Calculated properties

Calculations on a Ru(Zn)⁰ center (site 4 of 4) in tetragonal Ru2CuZn9 intermetallic (P4/mmm, tetragonal) (48-atom cell) with r2SCAN yield a density of states within about 0.4 eV of the Fermi energy of 0.435 states/eV per atom.

With PBEsol+U, we obtain for an O(i)⁰ center in tetragonal V5B2Ge (I4/mcm, tetragonal) (32-atom cell) a density of states within about 0.4 eV of the Fermi energy of 0.437 states/eV per atom.

With r2SCAN, we obtain for a Hg(Al) center in tetragonal nickel aluminum oxide (NiAl2O4) (I41/amd, tetragonal) (1 in 8) a density of states within about 0.4 eV of the Fermi energy of 0.153 states/eV per atom, a spin polarization ratio near the Fermi energy of -71.36 %, a cell spin magnetic moment of 8.997 μB and a largest local spin magnetic moment μ_spin of 1.742 μB.

Calculations on cubic perovskite BaMoO3 (Pm-3m) with HSEsol yield a density of states within about 0.4 eV of the Fermi energy of 0.303 states/eV per atom.

With PBEsol, we obtain for a neutral P vacancy (site 1 of 3) in TaNb5As3P3 (Imm2) (48-atom cell) a density of states within about 0.4 eV of the Fermi energy of 0.335 states/eV per atom.

With HSE12s, we obtain for a neutral Hf vacancy (site 3 of 3) in Hf3Nb3TiC7 (Cm) (42-atom cell) a density of states within about 0.4 eV of the Fermi energy of 0.198 states/eV per atom.

With r2SCAN+rVV10, we obtain for a Fe(Sb) center (site 2 of 3) in hexagonal Sb2Te (P-3m1, trigonal) (1 in 24) (remark: doubtful) a density of states within about 0.4 eV of the Fermi energy of 0.183 states/eV per atom and a spin polarization ratio near the Fermi energy of -11.36 %.

Calculations on a V(Pt)⁰ center (site 3 of 4) in tetragonal Pt9Sn2Bi intermetallic (P4/mmm, tetragonal) (24-atom cell) with PBEsol yield a density of states within about 0.4 eV of the Fermi energy of 0.481 states/eV per atom.

Calculations on Pt substituting for Ni (site 2 of 5) in Co3Ni5Cu2 (P3m1) (6.67% Pt) with r2SCAN yield a density of states within about 0.4 eV of the Fermi energy of 0.902 states/eV per atom, a spin polarization ratio near the Fermi energy of -69.33 %, a cell spin magnetic moment of 26.99 μB and a largest local spin magnetic moment μ_spin of 2.075 μB.

With BEEF-vdW, we obtain for tetragonal NbPt3 intermetallic (I4/mmm, tetragonal) a density of states within about 0.4 eV of the Fermi energy of 0.567 states/eV per atom.

With HSE06, we obtain for Pt substituting for Ag (13-fold site) in Ag2Cu (P4/nmm) (1 in 16) a density of states within about 0.4 eV of the Fermi energy of 0.237 states/eV per atom.

With HSEsol, we obtain for a Ca(Nb) center in C15 Co2Nb (Fd-3m, cubic) (1 in 8) a density of states within about 0.4 eV of the Fermi energy of 0.862 states/eV per atom.

Calculations on monoclinic tin sulfide Sn6S5 (C2/m, monoclinic) with r2SCAN-L yield a density of states within about 0.4 eV of the Fermi energy of 0.277 states/eV per atom.

With PBEsol, we obtain for a Cu(Co) center in tetragonal hafnium cobalt silicide HfCoSi (P4/nmm, tetragonal) (1 in 8) a density of states within about 0.4 eV of the Fermi energy of 0.659 states/eV per atom.

With HSE06, we obtain for a V(N)⁰ center (next to 2 Mo and 4 W) in tetragonal ordered W0.5Mo1.5N (P-4m2, tetragonal) (24-atom cell) a density of states within about 0.4 eV of the Fermi energy of 0.463 states/eV per atom.

With r2SCAN+D3(BJ), we obtain for a B(C) center (next to 3 Hf and 3 Zr) in rhombohedral ordered Hf1.5Zr0.5CN (R3m, rhombohedral) (1 in 8) a density of states within about 0.4 eV of the Fermi energy of 0.213 states/eV per atom.

Calculations on a H(i)⁰ center in tetragonal Ta2Mo intermetallic (I4/mmm, tetragonal) (27-atom cell) with PBEsol yield a density of states within about 0.4 eV of the Fermi energy of 0.844 states/eV per atom.

With TM, we obtain for a Ga(Si) center in tetragonal yttrium ruthenium iron silicide Y2RuFeSi2 (P-4m2, tetragonal) (1 in 8) a density of states within about 0.4 eV of the Fermi energy of 0.762 states/eV per atom.

With optPBE-vdW, we obtain for a Cd(In) center in cubic ZnIn2 intermetallic (Fm-3m, cubic) (1 in 16) (remark: doubtful) a density of states within about 0.4 eV of the Fermi energy of 0.351 states/eV per atom.

With PBEsol, we obtain for tetragonal MoMnCo2 intermetallic (P4/mmm, tetragonal) a density of states within about 0.4 eV of the Fermi energy of 0.883 states/eV per atom, a spin polarization ratio near the Fermi energy of 0.78 % and a largest local spin magnetic moment μ_spin of 1.361 μB.

Calculations on a Pt(Au) center (site 3 of 3) in trigonal Sc3NiAu2 intermetallic (P-3m1, trigonal) (8.33% Pt) with PBEsol yield a density of states within about 0.4 eV of the Fermi energy of 0.765 states/eV per atom.

Calculations on a Co(Cu) center in cubic RhNiCuZn intermetallic (F-43m, cubic) (1 in 8) with PBEsol yield a density of states within about 0.4 eV of the Fermi energy of 1.141 states/eV per atom, a spin polarization ratio near the Fermi energy of -27.91 %, a cell spin magnetic moment of 6.682 μB and a largest local spin magnetic moment μ_spin of 2.117 μB.

With HSE06, we obtain for an Y(Zr) center (site 1 of 4) in trigonal zirconium telluride Zr5Te6 (P-3m1, trigonal) (1 in 15) a density of states within about 0.4 eV of the Fermi energy of 0.462 states/eV per atom.

Calculations on a neutral O interstitial in HfNbMnCo (F-43m) (32-atom cell) with PBEsol yield a density of states within about 0.4 eV of the Fermi energy of 0.746 states/eV per atom, a spin polarization ratio near the Fermi energy of 18.79 %, a cell spin magnetic moment of 7.891 μB and a largest local spin magnetic moment μ_spin of 0.900 μB.

Calculations on a V(C)⁰ center (6-fold site) in orthorhombic yttrium iron carbide Y2FeC4 (Ibam, orthorhombic) (28-atom cell) with r2SCAN yield a density of states within about 0.4 eV of the Fermi energy of 0.326 states/eV per atom.

With r2SCAN, we obtain for Bi substituting for Sn (site 1 of 3) in Ir5Sn7 (I4mm) (1 in 21) a density of states within about 0.4 eV of the Fermi energy of 0.325 states/eV per atom.

With r2SCAN, we obtain for monoclinic IrCo3Ni intermetallic (Cm, monoclinic) a density of states within about 0.4 eV of the Fermi energy of 0.950 states/eV per atom, a spin polarization ratio near the Fermi energy of -57.76 %, a Hill-averaged shear modulus GH of 118.9 GPa, an E_Hill of 305.3 GPa, a largest local spin magnetic moment μ_spin of 2.040 μB and a ν (Hill average) of 0.283.

Calculations on a neutral B interstitial in Nb4Ir3Rh (Pmmm) (32-atom cell) with r2SCAN yield a density of states within about 0.4 eV of the Fermi energy of 0.707 states/eV per atom.

Calculations on a Cu(Pd) center (next to 3 Co and 9 Pd) in trigonal Co2PdNi intermetallic (P3m1, trigonal) (12.5% Cu) with OFR2 (remark: doubtful: the average over energy may be far from the value at the Fermi level itself, and can even change the other way) yield a density of states within about 0.4 eV of the Fermi energy of 1.025 states/eV per atom.

With HSE06+D3(BJ), we obtain for a S(Se)⁰ center (site 5 of 5) in trigonal TaHf2SSe5 (P3m1, trigonal) (36-atom cell) a density of states within about 0.4 eV of the Fermi energy of 0.215 states/eV per atom.

Calculations on a V(Al)⁰ center in cubic RuAl12 intermetallic (Im-3, cubic) (26-atom cell) with r2SCAN+rVV10+SOC yield a density of states within about 0.4 eV of the Fermi energy of 0.276 states/eV per atom.

Calculations on ScTi3As2 (I4mm) with r2SCAN yield a density of states within about 0.4 eV of the Fermi energy of 0.764 states/eV per atom.